DFT (PBE) run on W3MoO12 in P4, -1% biaxial strain in the (001) plane (remark: doubtful) finished: harmonic mean of the directional hole effective masses = 6.144 m0